DFT results

crystal  system  theory  remark  result
bare W(110) substrate  ordered monolayer of the carboxylic acid C7H6O2 (R-COOH → RCOO* + ½ H2, R = phenyl)  BEEF-vdW on rev-vdW-DF2 geometries  this kind of calculation missed its lab check; at one density or more, a carboxylate has bent over, and binds through its carbon too  packing density with the lowest energy per molecule (out of 3.54, 4.04 and 4.72) 4.04 molecules/nm²
bare Cu(100) substrate  ordered monolayer of the phosphonic acid C10H6F17O3P (R-PO(OH)2 → RPO3H* + ½ H2, R = 1H,1H,2H,2H-perfluorodecyl)  BEEF-vdW on rev-vdW-DF2 geometries  this kind of calculation missed its lab check  packing density with the lowest energy per molecule (out of 2.25, 2.63 and 3.16) 2.63 molecules/nm²
bare Mo(110) substrate  ordered monolayer of the carboxylic acid C12H24O3 (R-COOH → RCOO* + ½ H2, R = 11-hydroxyundecyl)  r2SCAN+rVV10 on rev-vdW-DF2 geometries  this kind of calculation missed its lab check; at one density or more, a carboxylate has bent over, and binds through its carbon too  packing density with the lowest energy per molecule (out of 3.58, 4.09 and 4.77) 3.58 molecules/nm²
bare Co(0001) substrate  ordered monolayer of the thiol C11H24S (R-SH → RS* + ½ H2, R = undecyl)  r2SCAN+rVV10 on rev-vdW-DF2 geometries  this kind of calculation missed its lab check  packing density with the lowest energy per molecule (out of 3.81, 4.76 and 5.44) 5.44 molecules/nm²
pristine (101) face of TiO2 in the anatase structure  ordered monolayer of the sulfonic acid C4H10O3S (R-SO3H → RSO3* + H*, R = butyl, H* on a surface anion)  rev-vdW-DF2  this kind of calculation missed its lab check  packing density with the lowest energy per molecule (out of 2.58, 3.45 and 5.17) 2.58 molecules/nm²
bare Ru(0001)  ordered monolayer of the carboxylic acid C7H6O2 (R-COOH → RCOO* + ½ H2, R = phenyl)  BEEF-vdW on rev-vdW-DF2 geometries  this kind of calculation missed its lab check  packing density with the lowest energy per molecule (out of 3.17, 3.97 and 4.54) 3.97 molecules/nm²
clean Cu2O(111) surface  ordered monolayer of the carboxylic acid C7H5F9O2 (R-COOH → RCOO* + H*, R = 1H,1H,2H,2H-perfluorohexyl, H* on a surface anion)  r2SCAN+rVV10 on rev-vdW-DF2 geometries  this kind of calculation missed its lab check; a non-stoichiometric surface may be more stable; at one density or more, protons moved, so the layer isn't quite the equation's product; at one density or more, includes a rearrangement of the surface  packing density with the lowest energy per molecule (out of 1.61, 2.15 and 3.23) 1.61 molecules/nm²
(0001) face of α-quartz (SiO2) carrying 9.7 geminal silanol groups per square nanometre  ordered monolayer of the silanetriol C2H8O3Si (O-H* + R-Si(OH)3 → O-Si(OH)2R* + H2O, R = ethyl)  r2SCAN+rVV10 on rev-vdW-DF2 geometries  this kind of calculation missed its lab check; the silanes aren't cross-linked  packing density with the lowest energy per molecule (out of 3.25 and 4.87) 3.25 molecules/nm²
bare Au(111) substrate  ordered monolayer of the thiol C7H8S (R-SH → RS* + ½ H2, R = benzyl)  r2SCAN+rVV10 on rev-vdW-DF2 geometries  this kind of calculation missed its lab check; without the metal adatoms that real thiolates bind; without the herringbone reconstruction  packing density with the lowest energy per molecule (out of 3.43, 3.92 and 4.58) 4.58 molecules/nm²
adsorbate-free monoclinic ZrO2(-111) surface  ordered monolayer of the carboxylic acid C9H18O2 (R-COOH → RCOO* + H*, R = octyl, H* on a surface anion)  rev-vdW-DF2  this kind of calculation missed its lab check  packing density with the lowest energy per molecule (out of 2.25 and 4.51) 2.25 molecules/nm²
bare TiN(100)  ordered monolayer of the phosphonic acid C11H25O3P (R-PO(OH)2 → RPO3H* + ½ H2, R = undecyl)  r2SCAN+rVV10 on rev-vdW-DF2 geometries  this kind of calculation missed its lab check  packing density with the lowest energy per molecule (out of 3.2, 3.74 and 4.48) 4.48 molecules/nm²
adsorbate-free monoclinic HfO2(001) surface  ordered monolayer of the phosphonic acid C18H39O3P (R-PO(OH)2 → RPO3H* + H*, R = octadecyl, H* on a surface anion)  optB88-vdW on rev-vdW-DF2 geometries  this kind of calculation missed its lab check; at one density or more, protons moved, so the layer isn't quite the equation's product; at one density or more, includes a rearrangement of the surface  packing density with the lowest energy per molecule (out of 2.53 and 3.79) 2.53 molecules/nm²
bare monoclinic WO3(001)  ordered monolayer of the phosphonic acid C4H11O3P (R-PO(OH)2 → RPO3H* + H*, R = butyl, H* on a surface anion)  r2SCAN+rVV10 on rev-vdW-DF2 geometries  this kind of calculation missed its lab check; at one density or more, protons moved, so the layer isn't quite the equation's product  packing density with the lowest energy per molecule (out of 1.84 and 3.69) 1.84 molecules/nm²
hydroxylated α-Al2O3(0001) (15.3 bridging OH/nm²)  ordered monolayer of the silanetriol C11H26O4Si (O-H* + R-Si(OH)3 → O-Si(OH)2R* + H2O, R = 11-hydroxyundecyl)  r2SCAN+rVV10 on rev-vdW-DF2 geometries  this kind of calculation missed its lab check; the silanes aren't cross-linked  packing density with the lowest energy per molecule (out of 3.41 and 5.11) 3.41 molecules/nm²
β-Si3N4(0001) with 6.0 OH and 6.0 NH per nm²  ordered monolayer of the silanetriol C11H26O4Si (O-H* + R-Si(OH)3 → O-Si(OH)2R* + H2O, R = 11-hydroxyundecyl)  rev-vdW-DF2  this kind of calculation missed its lab check; the silanes aren't cross-linked  packing density with the lowest energy per molecule (out of 2 and 4) 2.00 molecules/nm²
bare Pt(111)  ordered monolayer of the thiol C11H24S (R-SH → RS* + ½ H2, R = undecyl)  r2SCAN+rVV10 on rev-vdW-DF2 geometries  this kind of calculation missed its lab check  packing density with the lowest energy per molecule (out of 3.75, 4.28 and 5) 3.75 molecules/nm²